optB88-vdW gives a (10-10)-oriented slab of La<sub>3</sub>RhNi<sub>2</sub>Sn<sub>3</sub> (≈13-Å-thick layer, indices in the ordered crystal's lattice basis) a DOS within ~0.2 eV of E<sub>F</sub> of 0.567 states/eV per atom. DFT (r2SCAN) gives the Ti<sub>2</sub>AlO<sub>5</sub>(001) surface in Cmcm, no. 63 (9.7 Å thick layer) a DOS within ~0.2 eV of E<sub>F</sub> of 0.471 states/eV per atom.